DFT results

Within AK13, InAl₄N₅ (Imm2, orthorhombic) (remark: doubtful) is found to have a hole mass (harmonic mean over directions) of 1.277 m_e.
WNbCSn (P-6m2, hexagonal) was studied in PET-MAD-S 1.6 (machine-learned potential), where its shear modulus (Hill average) equals 76.64 GPa, its Young's modulus (Hill average) equals 197.0 GPa, its elastic constant C11 equals 231.0 GPa, its elastic constant C12 equals 88.50 GPa, its elastic constant C13 equals 120.9 GPa and its elastic constant C33 equals 268.6 GPa.
MgGa₂SiN₄ (I-42m, tetragonal) (at 3 GPa) was studied in GW (G0W0 from r²SCAN), where its calculated smallest direct gap equals 4.925 eV.
NbW₃S₈ (R-3m, rhombohedral) was studied in r²SCAN+D3(BJ), where its volume equals 18 Å³/atom.
Within r2SCAN, Ba2MgAl2As4 (C2/m) is found to have a hole mass (harmonic mean over directions) of 0.503 m_e.
Within r2SCAN, InBiO3 (R-3) is found to have a calculated band gap of 2.1 eV.
RbCl₂ (I4/mmm, tetragonal) (on the lattice of CsCl2) was studied in RS-DDH+SOC, where its calculated smallest direct gap equals 5.303 eV.
MgZnPb₂As₄ (I-4, tetragonal) was studied in WC, where its energy of formation equals -0.1 eV/atom.
Within r2SCAN, ScZr₂ZnCu₂Al₃ (Amm2, orthorhombic) is found to have a density of states within about 0.2 eV of the Fermi level of 0.340 states/eV per atom.
Within r2SCAN, NaIn₃P₂Se₂ (P-4m2, tetragonal) is found to have a mean electron mass of 0.13 m_e.
rhombohedral graphite (C) (R-3m) (-3.6% biaxial strain in the (0001) plane) was studied in vdW-DF3-opt2, where its energy relative to the unstrained cell equals 98.20 meV/atom and its mean in-plane stress, positive in tension equals -54.44 GPa.
AgAlCl₄ (I-4, tetragonal) was studied in PET-OMAD-S+D3(BJ) (machine-learned potential) (remark: doubtful: it relaxed to a cell whose proportions differ from the given one's by over 8%), where its bulk modulus equals 14 GPa.
Within r²SCAN+D3(BJ), NaSr₂LaSe₄ (P2/m, monoclinic) (-0.5% biaxial strain in the (001) plane) is found to have a mean electronic relative permittivity of 5.119 and a long-wavelength refractive index (mean over directions) of 2.263.
InAl₄As₂Sb₃ (Cm, monoclinic) (+1% uniaxial strain along [010]) was studied in HSE06, where its lattice constant a equals 14.10 Å, its lattice constant b equals 4.316 Å, its lattice constant c equals 10.46 Å, its density equals 4.428 g/cm³, its mean distance to the nearest neighbour equals 2.570 Å and its shortest distance from In to its first shell of neighbours equals 2.773 Å.
Within PBEsol+DMFT, Rh₂PtAl₃ (P4/mmm, tetragonal) is found to have a largest lasting moment of a d shell in the paramagnet of 0.073 μB, a largest instantaneous moment of a d shell of 1.113 μB and a mass enhancement of the quasiparticles of 1.076.
TiAs₂O₆F₂ (P-3m1, trigonal) was studied in HSE06+BSE, where its binding energy of the lowest direct exciton equals 1.226 eV, its energy of the lowest bright exciton equals 3.688 eV and its refractive index at 589 nm with excitons equals 1.894.
Within vdW-DF2, Al₂NP (P3m1, trigonal) is found to have a lowest optical phonon at the zone centre (negative if imaginary) of 154.5 cm⁻¹.
Within LDA (VWN), Hf₂TaN (Cmmm, orthorhombic) is found to have a density of states within about 0.2 eV of the Fermi level of 0.460 states/eV per atom.
Within HSEsol, ZrTa₂VSi₂ (Cm, monoclinic) is found to have a calculated band gap of 0.0 eV.
ZrFe₂Ga (Fm-3m, cubic) was studied in r2SCAN, where its density equals 7.606 g/cm³, its mean distance to the nearest neighbour equals 2.684 Å, its lattice constant a equals 6.198 Å and its mean distance from the Zr site to its 8 nearest neighbours equals 2.684 Å.
Within mBEEF, CaAgMgSi₂ (I-4m2, tetragonal) is found to have a volume of 20 Å³/atom.
Mg₃Zr₂TiPd₆ (Immm, orthorhombic) was studied in r2SCAN, where its density of states within about 0.4 eV of the Fermi level equals 0.667 states/eV per atom, its highest zone-centre vibration of the computed cell equals 285.4 cm⁻¹ and its energy of mixing from MgZrPd2 and MgTiPd2 in the Fm-3m structure equals 2.280 meV/atom.
Within EAM (force field), Pd2AgAu (P2/m) is found to have a volume of 16 Å³/atom.
W4GaGe (P4/mmm) was studied in r2SCAN, where its density of states within about 0.2 eV of the Fermi level equals 0.744 states/eV per atom, its Drude plasma energy (mean over directions) equals 5.294 eV, its Drude plasma energy (in the basal plane) equals 4.808 eV, its Drude plasma energy (along c) equals 6.152 eV, its resistivity times mean free path, ρλ (mean over directions) equals 9.370 10⁻¹⁶ Ω m² and its resistivity times mean free path, ρλ (in the basal plane) equals 10.43 10⁻¹⁶ Ω m².